Simulation summary

CoPt2Ni (P2/m), -1.2% biaxial strain in the (001) plane | HSE06 | magnetic moment: 0.87 μB per atom